K2TaNbO6 (Imm2); HISS; theoretical band gap: 4.15 eV [lab value: KTa0.5Nb0.5O3 (alloy): band gap 3.6 eV]
CHf₂N₂Zr (Imm2); r²SCAN+rVV10; N(E) within ~0.2 eV of E_F: 0.251 states/eV per atom
AuNi₂Si (I4/mcm); r2SCAN; ρ_calc: 11.19 g/cm3; mean nearest-neighbour distance: 2.356 Å; cell length a: 5.243 Å; unit-cell parameter c: 7.397 Å; average distance from the Au site to its 12 nearest neighbors: 2.656 Å
Cu₂Ti₃Zn (P4/mmm); PET-OMat-S (machine-learned potential); compression modulus: 116 GPa
OS₇Ti₄ (P1); HSE06; theoretical min. direct gap: 0.948 eV
Al₃CHf₆N₂ (C2/m); optB88-vdW (remark: doubtful: it includes the strain energy of another functional's geometry); ΔE_f: -1.11 eV per atom
In4As3Sb (R3m); r2SCAN; minimum optical phonon frequency ω_min at the Γ point (imaginary modes negative): 31.59 cm-1
Lu2PtAl (Amm2); HSE06; V/N: 22.5 Å³ per atom
AlAs₂Ga₄N₃ (P1); LDA; ΔE_f: -0.55 eV per atom
Ti2NbAl9 (P-3m1); HSEsol; N(E) within ~0.4 eV of E_F: 0.434 states/eV per atom
Mg2SnGeN4 (Pmn21), -1% uniaxial strain along [100]; r2SCAN (remark: without LO-TO splitting); highest phonon wavenumber at q = 0 (without LO–TO splitting): 734 cm-1
C15 Co₂Ti (Fd3̄m), biaxially strained by +3% in the (110) plane; PBEsol; minimum optical phonon frequency ω_min at the Γ point (imaginary modes negative): -75.11 cm-1
Ga₂InS₃Sc₆ (C2/m); OFR2; N(E) within ~0.4 eV of E_F: 0.436 states/eV per atom; mixing energy relative to Sc₂InS and Sc₂GaS in the R3̄m structure: 20.58 meV/atom
AsAu₃Se₄ (I4̄2m); r2SCAN; V/N: 25.6 Å³ per atom
Pt2AgGa (P4/mmm); r2SCAN (remark: without LO-TO splitting); highest phonon wavenumber at q = 0 (without LO–TO splitting): 227 cm-1
O₅SnW (Amm2); r2SCAN (remark: without LO-TO splitting); highest phonon wavenumber at q = 0 (without LO–TO splitting): 914 cm-1
Ru4GeSi3 (R3), at 8 GPa; PBEsol; V/N: 12.8 Å³ per atom
L12 GeMn₃, under uniaxial strain of +1.2% in the [001] direction; PBEsol (remark: without LO-TO splitting); highest phonon wavenumber at q = 0 (without LO–TO splitting): 307 cm-1
AuBa₂Cu (R3m); r2SCAN; V/N: 38.3 Å³ per atom
Al3B2As5 (Imm2); r2SCAN; cell length a: 3.726 Å; lattice parameter b: 18.71 Å; unit-cell parameter c: 5.437 Å; ρ_calc: 4.182 g/cm3; mean nearest-neighbour distance: 2.213 Å; Al–neighbour distance averaged over the 4 closest atoms: 2.431 Å
Ag₂S₅Sr₂Th (C2/m); MACE-MPA-0 (machine-learned potential); Hill-averaged shear modulus G_H: 18.05 GPa; VRH Young's modulus: 46.90 GPa; Hill-averaged Poisson ratio: 0.299; longitudinal wave velocity of the polycrystalline aggregate: 3.480 km s⁻¹; aggregate shear-wave velocity V_S: 1.863 km s⁻¹; Debye temperature (elastic): 211.8 K
Ba3Sr3P3ICl2 (Cm), -2.4% biaxial strain in the (001) plane; PET-OMat-S (machine-learned potential); strain energy per atom: 7.621 meV/atom; average in-plane stress (σ_xx + σ_yy)/2 (tensile > 0): -1.468 GPa
AlAsIn₃N₃ (Cm), in the Ga₃AlN₃As lattice; r2SCAN; N(E) within ~0.2 eV of E_F: 0.076 states/eV per atom
GaIn₂LaSc₂ (I4/mmm); PBEsol; N(E) within ~0.4 eV of E_F: 0.680 states/eV per atom; Hill-averaged shear modulus G_H: 28.57 GPa; VRH Young's modulus: 75.11 GPa; maximum phonon frequency at Γ (simulation cell): 233.0 cm-1; mixing energy relative to LaSc₂In₃ and LaSc₂Ga₃ in the P4/mmm structure: 23.17 meV/atom; Hill-averaged Poisson ratio: 0.315